DFT results

We ran r2SCAN+rVV10 on LiC5H3O4N2·H2O [P1, no. 1] and found that its pressure derivative of the band gap is -64.3 meV/GPa, its calculated volume deformation potential of the band gap a_V is 1.28 eV and its bulk modulus −V(∂P/∂V) is 19.9 GPa.
We ran r2SCAN+rVV10 on GaSiSe [R-3m, no. 166] and found that its pressure derivative of the band gap is -27.2 meV/GPa, its calculated volume deformation potential of the band gap a_V is 0.95 eV, its calculated direct-gap volume deformation potential a_V is 0.95 eV and its bulk modulus −V(∂P/∂V) is 35.1 GPa.